Calculated properties

HSE06-D3(BJ)//r2SCAN+rVV10 run on amorphous SiO₂ with a surface OH density of 4.1 nm⁻², etch step (*O)2SiF2 + PF3(g) → (*O)SiF3 + *OPF2 (PF3 breaking the Si-O back bond; once the site has reacted with 1 HF), central Si with r(Si–F) = 1.57, 1.58 Å and r(Si–O) = 1.60, 1.61 Å before reaction, scissile bond 1.61 Å, A_cell = 1.45 nm² (remark: one patch of a glass that a learned potential made; one site of one small amorphous model; the surface is metastable, as it has a lower form) finished: calculated gap of the thin slab with its surface states (before the step) = 7.42 eV, highest occupied level of the slab (before the step, relative to vacuum) = -8.96 eV, lowest unoccupied level of the slab (before the step, relative to vacuum) = -1.54 eV, calculated gap of the thin slab with its surface states (at the transition state) = 5.71 eV, calculated gap of the thin slab with its surface states (with the products adsorbed) = 6.44 eV
HSE06-D3(BJ)//r2SCAN+rVV10 run on (2×1)-reconstructed Si(100) surface with each dimer atom capped by a single H, etch step (*Si)2(*SiH)SiH + HCl(g) → (*Si)(*SiH)SiHCl + *SiH (HCl breaking the Si-Si back bond; biaxially strained by -2%), computational cell spanning 1.14 nm² in the surface plane (remark: its k-points omit Γ, so the gap may be too wide) finished: calculated gap of the thin slab with its surface states (before the step) = 2.11 eV, highest occupied level of the slab (before the step, relative to vacuum) = -5.29 eV, lowest unoccupied level of the slab (before the step, relative to vacuum) = -3.18 eV, calculated gap of the thin slab with its surface states (after the step, with any gaseous product gone) = 2.11 eV, highest occupied level of the slab (after the step, with any gaseous product gone, relative to vacuum) = -5.54 eV, lowest unoccupied level of the slab (after the step, with any gaseous product gone, relative to vacuum) = -3.43 eV